Calculations on Rb3Ac3HfO8 in R-3m with r2SCAN yield an average QTAIM atomic volume of Rb of 26.2 Å3, an average QTAIM atomic volume of Ac of 23.4 Å3, an average QTAIM atomic volume of Hf of 10.7 Å3 and an average QTAIM atomic volume of O of 17.7 Å3.
With r2SCAN, we obtain for Y5Ru4Zn in P4/mmm a n(Y 4d) per atom summed over filled states of 2.1, a centre of gravity of the occupied Y 4d states with respect to the Fermi energy of -1.81 eV, a n(Ru 4d) per atom summed over filled states of 7.5, a centre of gravity of the occupied Ru 4d states with respect to the Fermi energy of -1.52 eV, a n(Zn 3d) per atom summed over filled states of 9.9 and a centre of gravity of the occupied Zn 3d states with respect to the Fermi energy of -7.32 eV.